Calculated properties

LAK on r2SCAN geometries run on amorphous indium gallium zinc oxide with an atomic ratio of In:Ga:Zn = 1:4:1, Ga atom (bonded to 4 O at 1.82 to 1.94 Å), defect-free, melt-quenched sample 8 (remark: such values missed their lab check; a learned potential made the glass) finished: ⁷¹Ga quadrupole coupling C_Q (eQV_zz/h) = 21.4 MHz
DFT-r2SCAN run on amorphous indium-gallium oxide (1:5 In:Ga), Ga atom (bonded to 5 O; to 4 O without the defect; 3.07 Å from the defect) at interstitial H (charge +1; as a hydroxyl; nearest metals Ga at 2.4 Å, Ga at 2.5 Å, Ga at 2.6 Å, Ga at 2.8 Å and Ga at 3.1 Å) (remark: such values missed their lab check; a learned potential made the glass; includes a lasting rearrangement of the glass) finished: ⁷¹Ga quadrupole coupling C_Q (eQV_zz/h) = -11.2 MHz, quadrupole asymmetry parameter η = 0.88
LAK on r2SCAN geometries run on amorphous indium gallium zinc oxide with an atomic ratio of In:Ga:Zn = 2:3:1, Ga atom (bonded to 4 O; 2.78 Å from the defect) at an O vacancy holding one H (charge -1; as H on metal; the missing O was bonded to 3 In and 1 Ga; nearest metals Ga at 2.0 Å, In at 2.3 Å, In at 2.3 Å, In at 2.4 Å and Ga at 2.8 Å) (remark: such values missed their lab check; a learned potential made the glass; it may ionize in a larger cell; metals trap two of the electrons, and in HSE06 such forms are almost never as stable as charge +1; includes a lasting rearrangement of the glass) finished: ⁷¹Ga quadrupole coupling C_Q (eQV_zz/h) = -11.8 MHz
HSE06 on r2SCAN geometries run on glassy InGaZnO₄, Ga atom (bonded to 5 O and 1 H; to 5 O without the defect; 1.90 Å from the defect) at an O vacancy with one H 2.2 Å away (charge -1; as H on metal; the missing O was bonded to 1 In, 1 Ga and 1 Zn; the metals nearest to the vacant site are In at 1.6 Å, Ga at 1.7 Å, Zn at 2.5 Å, Zn at 2.7 Å and Ga at 3.7 Å) (remark: such values missed their lab check; a learned potential made the glass; metals trap two of the electrons, and in HSE06 such forms are almost never as stable as charge +1) finished: ⁷¹Ga quadrupole coupling C_Q (eQV_zz/h) = -12.3 MHz
r2SCAN with semicore states run on glassy Ga₂O₃, Ga atom (bonded to 5 O at 1.86 to 2.01 Å), defect-free, melt-quenched sample 8 (remark: such values missed their lab check; a learned potential made the glass) finished: ⁷¹Ga quadrupole coupling C_Q (eQV_zz/h) = 12.0 MHz
HSE06 on r2SCAN geometries run on amorphous gallium-zinc oxide (5:1 Ga:Zn), Ga atom (bonded to 5 O; to 4 O without the defect; 3.43 Å from the defect) at interstitial H (charge -1; as a hydroxyl; nearest metals Ga at 2.4 Å, Ga at 2.5 Å, Ga at 2.8 Å, Ga at 3.0 Å and Ga at 3.2 Å) (remark: such values missed their lab check; a learned potential made the glass; metals trap two of the electrons; includes a lasting rearrangement of the glass) finished: ⁷¹Ga quadrupole coupling C_Q (eQV_zz/h) = 26.4 MHz
LAK on r2SCAN geometries run on amorphous indium-gallium oxide (1:1 In:Ga), Ga atom (bonded to 4 O; 2.35 Å from the defect) at an O vacancy (charge 0; the missing O was bonded to 3 Ga; nearest metals Ga at 1.4 Å, Ga at 1.9 Å, Ga at 2.3 Å, In at 3.4 Å and Ga at 3.7 Å) (remark: such values missed their lab check; a learned potential made the glass) finished: ⁷¹Ga quadrupole coupling C_Q (eQV_zz/h) = 18.6 MHz
LAK on r2SCAN geometries run on amorphous In-Ga oxide (In:Ga = 1:2), Ga atom (bonded to 4 O; 3.72 Å from the defect) at interstitial H (charge +1; as a hydroxyl; nearest metals Ga at 2.6 Å, Ga at 2.6 Å, Ga at 2.7 Å, Ga at 3.1 Å and In at 3.3 Å) (remark: such values missed their lab check; a learned potential made the glass; includes a lasting rearrangement of the glass; the sign means little, as η is near 1) finished: ⁷¹Ga quadrupole coupling C_Q (eQV_zz/h) = -24.4 MHz
LAK on r2SCAN geometries run on amorphous gallium-zinc oxide (2:1 Ga:Zn), Ga atom (bonded to 4 O at 1.81 to 1.90 Å) (the higher in coupling of 2 such), defect-free, melt-quenched sample 8 (remark: such values missed their lab check; a learned potential made the glass) finished: ⁷¹Ga quadrupole coupling C_Q (eQV_zz/h) = 13.7 MHz
r2SCAN with semicore states run on amorphous indium gallium zinc oxide with an atomic ratio of In:Ga:Zn = 2:1:3, Ga atom (bonded to 4 O at 1.82 to 1.90 Å), defect-free, melt-quenched sample 6 (remark: such values missed their lab check; a learned potential made the glass) finished: ⁷¹Ga quadrupole coupling C_Q (eQV_zz/h) = 22.1 MHz
LAK on r2SCAN geometries run on amorphous indium-gallium oxide (3:1 In:Ga), Ga atom (bonded to 5 O; to 6 O without the defect; 3.49 Å from the defect) at interstitial H (charge -1; as a hydroxyl; nearest metals In at 2.4 Å, In at 2.6 Å, In at 2.8 Å, In at 2.8 Å and In at 3.5 Å) (remark: such values missed their lab check; a learned potential made the glass; it may ionize in a larger cell; metals trap two of the electrons, and in HSE06 such forms are almost never as stable as charge +1; includes a lasting rearrangement of the glass) finished: ⁷¹Ga quadrupole coupling C_Q (eQV_zz/h) = -21.5 MHz
HSE06 on r2SCAN geometries run on amorphous gallium-zinc oxide (1:1 Ga:Zn), Ga atom (bonded to 4 O; 3.29 Å from the defect) at interstitial H (charge -1; as a hydroxyl; nearest metals Zn at 2.5 Å, Zn at 2.6 Å, Zn at 3.0 Å, Ga at 3.0 Å and Zn at 3.2 Å) (remark: such values missed their lab check; a learned potential made the glass; metals trap two of the electrons) finished: ⁷¹Ga quadrupole coupling C_Q (eQV_zz/h) = 7.5 MHz
DFT-r2SCAN run on amorphous gallium-zinc oxide (1:2 Ga:Zn), Ga atom (bonded to 4 O; 3.35 Å from the defect) at interstitial H (charge -1; as H on metal; nearest metals Zn at 1.7 Å, Ga at 1.7 Å, Ga at 2.7 Å, Zn at 2.8 Å and Zn at 3.1 Å) (remark: such values missed their lab check; a learned potential made the glass; usually not the lowest form at this charge) finished: ⁷¹Ga quadrupole coupling C_Q (eQV_zz/h) = -16.1 MHz, quadrupole asymmetry parameter η = 0.66